DFT results

| Crystal | Symmetry | Case | Functional | Remark | Result |
|---|---|---|---|---|---|
| an isolated pair of neutral Cr and Ga atoms | - | lowest electronic state found, spin-unrestricted | scalar-relativistic r2SCAN | - | net number of unpaired spins at a separation of 0.6 Å 1; net number of unpaired spins at a separation of 0.7 Å 1; net number of unpaired spins at a separation of 0.8 Å 1; net number of unpaired spins at a separation of 0.9 Å 1; net number of unpaired spins at a separation of 1 Å 1; net number of unpaired spins at a separation of 1.1 Å 1 |
| dissociation of adsorbed CH3NH into CH3N* and H* on Si-terminated TaSi2(10-12) | - | - | r2SCAN+rVV10//rev-vdW-DF2 | the same calculation in rev-vdW-DF2 missed its lab check | E_a from the adsorbed reactant 1.36 eV |
| electron-induced heterolytic cleavage IrO2I → IrO2⁻ + I⁺ in the gas phase | - | - | ωB97M-V//ωB97X-D3(BJ) | not checked against measurements; includes a large, rough spin-orbit shift | reaction threshold energy from thermochemistry at 0 K 9.16 eV |
| β-silicon nitride | - | S substitutional on N, 3-coordinate N site, mean N–Si bond length 1.74 Å, spin-only moments 1 μB (charge -2) and 0 μB (charge -3), charge -2 in a higher-lying local minimum | HSE06 | it has rearranged away from the named sites; one charge is never the lowest (negative U) | configuration coordinate displacement ΔQ for the -2/-3 transition 4.19 amu^½ Å; largest shift in atomic position between the relaxed -2 and -3 charge states 0.57 angstrom |
| OSG network (SiCOH) of composition Si27C18O45H54 with 1.5 silicon atoms per CH3 group | - | reaction Si-CH3 + H2 → Si-H + CH4 of one molecule with one Si-CH3 bond, scission of a representative 1.83 Å bond, with 3 O and 1 C around the attacked silicon and 3 H and 1 Si around the leaving carbon, whose other bonds lie 109°, 111° and 112° from it | r2SCAN+rVV10 | the glass is a bond-switching model | computed E_g(Γ) before the molecule arrives 6.23 eV; computed E_g (supercell, Γ, pre-reaction complex) 6.29 eV; computed E_g(Γ) at the transition state 5.06 eV; computed band gap E_g of the simulation cell (Γ point, product) 6.30 eV |
| gaseous Sb(SH)3 | - | - | PBE0-D3(BJ) | - | dipole moment 1.59 D; highest occupied molecular orbital eigenvalue, ε_HOMO -7.17 eV; computed E_LUMO − E_HOMO 5.52 eV; zero-point vibrational correction 72.7 kJ/mol; standard entropy S° at 298 K 389 J/(mol K); harmonic frequency of the mode with the highest IR intensity 334 1/cm |
| clean (110) facet of Mo | - | reaction pyrrole → C4H4N* + H* (by C-H scission), 1.12 nm² supercell | optB88-vdW//r2SCAN+rVV10 | r2SCAN+rVV10 missed its lab check on barriers | activation barrier relative to the adsorbed state 0.89 eV; ΔE‡ relative to the separated reactants -1.23 eV |
| the transition state of the gas-phase ligand exchange MoO2Cl2 + SiH2Cl2 → MoH(O)2Cl + SiHCl3 | - | singlet path | ωB97X-D3(BJ) | - | distance between the Mo and Cl atoms of the bond being broken 2.46 angstrom; Mayer bond index of the breaking Mo···Cl bond 0.60; distance between the Si and H atoms of the bond being broken 1.62 angstrom; Mayer bond index of the breaking Si···H bond 0.48; incipient Mo–H bond distance 1.82 angstrom; Mo–H Mayer bond order (forming bond) 0.41 |
| the aqueous cleavage of the Si-O bond of SiF3-OSi(OH)3 (a cluster model of SiO2) by OH⁻ with N(CH3)4⁺ | - | 3 further explicit waters, etchant at 1 mol/L, its parts already together, associative path | ωB97M-V/C-PCM//B3LYP-D4 | this method missed its lab check | free energy of the pre-reaction complex with respect to the isolated reactants at 25 °C -42.6 kJ/mol; free energy of TS1 (Si–O formation with H transfer) relative to the isolated reactants at 25 °C -36.4 kJ/mol; free energy of intermediate 1 (adduct) at 25 °C with respect to the separated reactants -105.7 kJ/mol; ΔG(separated reactants → transition state 2) for forming the Si–O bond at 25 °C -65.6 kJ/mol; G_rel of intermediate 2 (adduct, 25 °C, reference: reactants at infinite separation) -75.0 kJ/mol; relative free energy of TS3 (3 H transfers, 25 °C, isolated reactants = 0) -27.3 kJ/mol |
| hydroxylated α-cristobalite SiO2(101) (4.9 OH/nm², single silanols) | - | etch step (*O)SiF3 + H2S(g) → *OH + SiF3(SH)(g) (H2S breaking the last Si-O back bond; once the site has reacted with 2 HF), 1.63 nm² surface cell | HSE06-D3(BJ)//r2SCAN+rVV10 | not checked against measurements | adsorption energy E_ads before reaction (negative = exothermic) -0.50 eV; E_rxn (non-interacting products minus non-interacting reactants) 0.79 eV; rxn energy (sep. reactants → sep. products, best site found) 0.72 eV; final-state energy relative to the separated reactants (products still adsorbed) 0.21 eV; E_des of the gaseous product 0.58 eV |
| protonolysis reaction TiBr4 + CH3CH(CH3)OH → Ti(CH3CH(CH3)O)Br3 + HBr in the gas phase | - | - | ωB97M-V//ωB97X-D3(BJ) | this method missed its lab check on activation energies | enthalpy of activation at 298 K (singlet pathway, from separated reactants) 10.8 kJ/mol |
| surface reaction SiClF3_ads → SiClF2_ads + F_ads on NiSi(010) terminated by both Ni and Si atoms (axis convention b < a < c) | - | - | optB88-vdW//rev-vdW-DF2 | not checked against measurements | surface reaction energy ΔE, each adsorbate in its own cell -0.82 eV |
| diamond cubic Si | Fd-3m | Y on Si's site, charge -1 | r2SCAN | such values missed their lab check; one k-point can split like atoms by about 0.3 eV; the frozen core may make Si's shifts 10 to 20% too large | Si 2p initial-state CLS (binding-energy scale, perfect-crystal reference) of one atom at a distance of 1.4 Å from the defect centre -0.31 eV; Si 2p initial-state CLS (binding-energy scale, perfect-crystal reference) of one atom at a distance of 2.4 Å from the defect centre -0.10 eV; initial-state Si 2p core-level binding-energy shift relative to the perfect crystal, averaged over 2 atoms 2.5 Å from the defect center -0.13 eV; initial-state Si 2p ΔBE referenced to the defect-free host (1 atom, distance to defect center 3.8 Å, algebraic minimum over 2 nonequivalent sites at that distance) -1.02 eV; average initial-state Si 2p core-level shift (CLS, binding-energy scale) from pristine bulk for 2 atoms in the shell 3.8 Å from the defect center, higher in value of the shell's 2 environments -0.10 eV; silicon 2p initial-state chemical shift in binding energy, referenced to the perfect lattice and averaged over the 2 atoms in the lower-valued of 2 distinct sets lying 3.9 Å from the centre of the defect -1.05 eV |
| am-HfO2 with a surface OH concentration of 6.7 per nm² | - | surface Hf atom (bonded to 6 O, and to O of the adsorbate; 3.2 Å below the adsorbate-free surface's top heavy atom) beside intact adsorbed acetylacetone (enol), adsorption density 0.84 nm⁻² | PBEsol ΔSCF on r2SCAN+rVV10 geometries | its lab check passed, but had no case like this; one small patch, and a learned potential made the glass; its calibration, in a metal, may not carry over; less sure for a transition metal in a compound | binding energy E_b of the hafnium 4f7/2 level with respect to the vacuum level of the surface without adsorbates (calibrated to one measured line) 20.49 eV |
| amorphous-phase In2O3 | - | O atom (bonded to 4 In; 3.93 Å from the defect) at interstitial H (charge -1; as H on metal; nearest metals In at 1.8 Å, In at 1.9 Å, In at 3.2 Å, In at 3.3 Å and In at 3.4 Å) | HSE06 on r2SCAN geometries | such values missed their lab check; a learned potential made the glass; usually not the lowest form at this charge; includes a lasting rearrangement of the glass | oxygen-17 quadrupolar coupling C_Q 2.89 MHz |
| L12 VIr3 | - | - | r2SCAN | not checked against measurements | open-sheet share of the Fermi surface area 54 %; S_h,closed/S_FS (area ratio, closed hole pockets to total Fermi surface) 46 % |